[GGA-PBE] α-Ge₃N₄, C_N (site 4 of 4), 1 out of 16 (remark: doubtful: it includes the strain energy of another functional's geometry): substitutional energy = 2.8 eV
[rev-vdW-DF2] Mn1 P1 S3 in C2/m, Ge_Mn, 1 out of 6: substitutional energy = 0.8 eV
[DFT-LDA] Hg1 S1 Te1 Zn1 in Pmm2, Al_Zn, 1 out of 8 (remark: doubtful: it includes the strain energy of another functional's geometry): substitutional energy = 0.1 eV
[PBE+D3(BJ)] Nb1 Te8 W3 in Pm, Sn_Nb, 1 out of 4: substitutional energy = 2.8 eV
[vdW-DF] Ga6As5Bi in Cm, Ge substituting for Ga (site 2 of 6), 1 in 18 (remark: doubtful: it includes the strain energy of another functional's geometry): substitutional energy = 1.0 eV
[PW91] ordered Mg₀.₇₅Zn₀.₂₅O in Pmm2, N_O (site 4 of 4), 1 out of 16 (remark: doubtful: it includes the strain energy of another functional's geometry): substitutional energy = 5.1 eV
[GGA-PBE] As2 In3 Sb1 in Pm, Cd_In (site 3 of 6), 1 out of 12: substitutional energy = 0.5 eV
[PBE+D3(BJ)] Ge1 N4 Si2 in P2₁/m, C_N (site 4 of 4), 1 out of 16 (remark: doubtful: it includes the strain energy of another functional's geometry): substitutional energy = 3.5 eV
[MACE-MPA-0 (machine-learned potential)] fcc Al, Ga_Al, 1 out of 27: substitutional energy = 0.1 eV
[PET-OMAD-S (machine-learned potential)] Al1 Ga1 O3 in R32, Sn_Al, 1 out of 8: substitutional energy = 5.2 eV
[MACE-MPA-0 (machine-learned potential)] Al1 As1 B2 P2 in Imm2, Sn_Al, 1 out of 5 (remark: doubtful: it relaxed to a cell whose proportions differ from the given one's by over 8%): substitutional energy = 1.1 eV
[SevenNet-l3i5 (machine-learned potential)] willemite-II Si₃N₄, O_N, 1 out of 16: substitutional energy = -0.6 eV
[GGA-PBEsol] TiN in I4/mmm, S substituting for N, under -0.75% of biaxial strain in the (001) plane, 1 in 16: substitutional energy = 3.5 eV
[PET-OMAD-S (machine-learned potential)] C4 Hf1 Nb2 Ta1 in P4/mmm, Zr_Ta, 1 out of 4: substitutional energy = -0.7 eV
[DFT-LDA] ordered Ge₀.₅Si₀.₅O₂ in Cmmm, Ga_Si, 1 out of 4: substitutional energy = 4.5 eV
[GGA-PBEsol] NbMoSe3Te in P3m1, Fe substituting for Nb, 1 in 4 (remark: doubtful: it includes the strain energy of another functional's geometry): substitutional energy = 1.3 eV